First-principles data

| crystal | space group | method | bulk modulus B0 [GPa] |
|---|---|---|---|
| ZnBe₄Se₅ | I4̄m2 | DFT (r2SCAN) | 77 |